4H-SiC in P63mc, Hf on C's site, 4H polytype, hexagonal (h) C site, neutral, Hf relaxed off the site, like an interstitial beside a vacancy, 1e20 defects/cm³, averaged over directions by HSE06 (partly with r2SCAN force constants) + T-matrix and Boltzmann transport (remark: the same calculation in r2SCAN missed its lab check; from a small supercell, whose images affect the defect strongly) -> lattice thermal conductivity at 200 K 140 W/(m K), lattice thermal conductivity at 400 K 85.5 W/(m K), lattice thermal conductivity at 600 K 66.3 W/(m K)